Calculated properties

Formula, Space group, Theory, Result
ordered CeTe0.5Se1.5, Pma2, r2SCAN+rVV10, Fermi-level density of states g(EF) in the presence of SOC 0.08 per eV per atom
Ta2Ni2Pt, P4/mbm, DFT (r2SCAN), Fermi-level density of states g(EF) in the presence of SOC 0.58 per eV per atom; cohesion energy calculated with SO coupling 6.32 eV atom⁻¹
V2IrAl intermetallic, F-43m, DFT (r2SCAN), Fermi-level density of states g(EF) in the presence of SOC 0.56 per eV per atom; cohesion energy calculated with SO coupling 5.45 eV atom⁻¹
PuNi5 intermetallic, P6/mmm, DFT (r2SCAN), Fermi-level density of states g(EF) in the presence of SOC 1.02 per eV per atom
Ba2PtAuZn6 intermetallic, Fm-3m, DFT (r2SCAN), Fermi-level density of states g(EF) in the presence of SOC 0.52 per eV per atom
AuAsTeO6, P-31c, DFT (r2SCAN), Fermi-level density of states g(EF) in the presence of SOC 0.11 per eV per atom
MoCrPt14 intermetallic, P4/mmm, DFT (r2SCAN), Fermi-level density of states g(EF) in the presence of SOC 1.04 per eV per atom
AuCuTe2Se2, P2/c, DFT (r2SCAN), Fermi-level density of states g(EF) in the presence of SOC 0.03 per eV per atom